At the HSE level, MgRu2Ge2 (space group I4/mmm) shows a lowest optical phonon at the zone centre (negative if imaginary) of 115.2 cm⁻¹.
According to r²SCAN, In4Co4BiSb3 (space group P-43m) (+2% uniaxial strain along [110]) has a lowest optical phonon at the zone centre (negative if imaginary) of 56.94 cm⁻¹.
According to optPBE-vdW, MgPtPd2 (space group P4/mmm) (-2% biaxial strain in the (001) plane) has a lowest optical phonon at the zone centre (negative if imaginary) of 118.5 cm⁻¹.
At the GGA-PBEsol level, Ti4PtLi (space group P4/mmm) shows a lowest optical phonon at the zone centre (negative if imaginary) of 116.0 cm⁻¹.
At the GGA-PBEsol level, Cd5ZnSeS3Te2 (space group Cm) (-1% biaxial strain in the (010) plane) shows a lowest optical phonon at the zone centre (negative if imaginary) of 30.39 cm⁻¹.
At the r²SCAN level, Ti2GaN (space group R-3m) (+1.5% shear strain between [1-100] and [0001]) shows a lowest optical phonon at the zone centre (negative if imaginary) of 129.0 cm⁻¹.
According to rVV10, SnSb2Te4 (space group R-3m) (-1.5% uniaxial strain along [1-100]) has a lowest optical phonon at the zone centre (negative if imaginary) of 32.81 cm⁻¹.
According to PET-OMat-S (machine-learned potential), ZrNiCu4 (space group F-43m) has a lowest optical phonon at the zone centre (negative if imaginary) of 83.70 cm⁻¹.
According to HSE, Fr2Mn2BrCl5 (space group Amm2) (+2.4% uniaxial strain along [100]) (remark: not the ground state) has a lowest optical phonon at the zone centre (negative if imaginary) of 14.67 cm⁻¹.
At the SevenNet-0 (machine-learned potential) level, SrRhGe3 (space group I4mm) (at 2.5 GPa) shows a lowest optical phonon at the zone centre (negative if imaginary) of 60.42 cm⁻¹.
At the GGA-PBEsol level, In3Ga2Sb5 (space group I-4m2) shows a lowest optical phonon at the zone centre (negative if imaginary) of 33.56 cm⁻¹, a mean lattice thermal conductivity at 300 K of 8.938 W/(m K), a lattice thermal conductivity across the c axis at 300 K of 9.955 W/(m K) and a mean lattice thermal conductivity at 300 K with a single isotope of each element of 9.001 W/(m K).
At the r²SCAN level, NiAg2 (space group I4/mmm) shows a lowest optical phonon at the zone centre (negative if imaginary) of 104.6 cm⁻¹.
According to GGA-PBEsol, Mo3Nb3Pt2 (space group R32) has a lowest optical phonon at the zone centre (negative if imaginary) of 76.93 cm⁻¹.
According to r²SCAN, SnGeO4 (space group P-421m) has a lowest optical phonon at the zone centre (negative if imaginary) of 134.8 cm⁻¹, a mean lattice thermal conductivity at 300 K of 23.66 W/(m K), a lattice thermal conductivity across the c axis at 300 K of 20.69 W/(m K), a lattice thermal conductivity along the c axis at 300 K of 29.59 W/(m K) and a mean lattice thermal conductivity at 300 K with a single isotope of each element of 24.59 W/(m K).
According to r²SCAN, Cu2ZnZrSe4 (space group I-42m) (+4.5% shear strain between [001] and [100]) has a lowest optical phonon at the zone centre (negative if imaginary) of 50.84 cm⁻¹.
According to MEAM (force field), Pt2Cu3 (space group R-3m) (-2.4% biaxial strain in the (0001) plane) has a lowest optical phonon at the zone centre (negative if imaginary) of 37.96 cm⁻¹.
According to PET-MAD-S 1.6 (machine-learned potential), Li2InAlSeS3 (space group P1) (-1.6% biaxial strain in the (001) plane) has a lowest optical phonon at the zone centre (negative if imaginary) of 90.92 cm⁻¹.
At the SevenNet-0 (machine-learned potential) level, Sr2IrNiO6 (space group I4/m) shows a lowest optical phonon at the zone centre (negative if imaginary) of -32.17 cm⁻¹.
At the r2SCAN+D3(BJ) level, chalcopyrite lithium indium telluride (+1.6% biaxial strain in the (110) plane) shows a lowest optical phonon at the zone centre (negative if imaginary) of 44.86 cm⁻¹, a mean electronic relative permittivity of 6.440 and a long-wavelength refractive index (mean over directions) of 2.538.
According to PET-OMat-S (machine-learned potential), Cd3MgSe4 (space group R3m) has a lowest optical phonon at the zone centre (negative if imaginary) of 28.79 cm⁻¹.
At the GGA-PBEsol level, zirconia (ZrO2) (space group Pca21) (-0.5% biaxial strain in the (010) plane) shows a lowest optical phonon at the zone centre (negative if imaginary) of 125.4 cm⁻¹, a mean electronic relative permittivity of 5.527 and a long-wavelength refractive index (mean over directions) of 2.351. Experimentally, unstrained ZrO2 (phase not stated) has an electronic permittivity of 4.8 (from refractive index squared) and a refractive index of 2.05.
At the SevenNet-0 (machine-learned potential) level, TaMo2 (space group Cmcm) shows a lowest optical phonon at the zone centre (negative if imaginary) of 66.46 cm⁻¹.
According to GGA-PBEsol, GaVO4 (space group I41/amd) (at 6 GPa) has a lowest optical phonon at the zone centre (negative if imaginary) of -111.2 cm⁻¹, a mean electronic relative permittivity of 5.108 and a long-wavelength refractive index (mean over directions) of 2.260.
At the PET-OMAD-S (machine-learned potential) level, Cd2Hg2STe3 (space group Pmm2) shows a lowest optical phonon at the zone centre (negative if imaginary) of 20.91 cm⁻¹, a mean lattice thermal conductivity at 300 K of 0.765 W/(m K) and a mean lattice thermal conductivity at 300 K with a single isotope of each element of 0.767 W/(m K).
At the PET-MAD-S 1.6 (machine-learned potential) level, GaAl3As3Sb (space group P3m1) (-1.2% biaxial strain in the (0001) plane) shows a lowest optical phonon at the zone centre (negative if imaginary) of 47.59 cm⁻¹.
At the r²SCAN level, In2Ga5N4As3 (space group Cm) shows a lowest optical phonon at the zone centre (negative if imaginary) of 56.97 cm⁻¹.
At the GGA-PBEsol level, TaNi2Si2 (space group I4/mmm) (at 10 GPa) shows a lowest optical phonon at the zone centre (negative if imaginary) of 152.5 cm⁻¹.
At the DFT-LDA level, PbCd5Se6 (space group R3) shows a lowest optical phonon at the zone centre (negative if imaginary) of 27.65 cm⁻¹.
According to r²SCAN, Ge7C3 (space group Imm2) has a lowest optical phonon at the zone centre (negative if imaginary) of 65.88 cm⁻¹.
According to MACE-MPA-0 (machine-learned potential), LiMn2GaO4 (space group I-42m) (remark: not the ground state) has a lowest optical phonon at the zone centre (negative if imaginary) of 156.9 cm⁻¹.
According to GGA-PBEsol, Ga5PAs4 (space group Imm2) has a lowest optical phonon at the zone centre (negative if imaginary) of 59.32 cm⁻¹, a mean lattice thermal conductivity at 300 K of 27.58 W/(m K) and a mean lattice thermal conductivity at 300 K with a single isotope of each element of 27.98 W/(m K). In the lab, GaP0.2As0.8 (alloy, F-43m) shows a thermal conductivity of 0.2 W/(cm K) (polycrystal, 273 K, Te-, Se- or Si-doped, n = 2-4e18 cm-3).
According to HSE, Fe2CoGe (space group F-43m) (remark: doubtful: the run may have ended in a false, metastable or unconverged electronic or spin state) has a lowest optical phonon at the zone centre (negative if imaginary) of -303.4 cm⁻¹.